Calculated properties

Task: estimate the rev-vdW-DF2 result for InMe2Cl adsorbed on bare Cu(111) (coverage 1.14 per nm², reacted: split into InCH3 (on Cu), CH3 (on Cu) and Cl (on Cu), 1 In-C and 1 In-Cl bonds opened).
Answer: shortest bond from adsorbate In to surface Cu 2.59 Å